Calculations on the (001) surface of tetragonal Mn2As (P4/nmm) (6.3 Å film) with DFT-PBE yield a mean nearest-neighbor separation of 2.540 Å and a shortest interatomic distance of 2.530 Å.

With DFT (LDA), we obtain for Si3GeS4Se4 (P1) a formation energy from the elements of -0.48 eV per atom.

Calculations on the D022-TiGa3 (100) surface (slab thickness = 3.8 Å) with DFT-r2SCAN (remark: doubtful: it includes the strain energy of another functional's geometry) yield a surface energy per unit area of 1.56 J m-2.

With PET-OMAD-S (machine-learned potential), we obtain for MoWO6 (P4mm) an atomic volume of 13.9 Å³ per atom.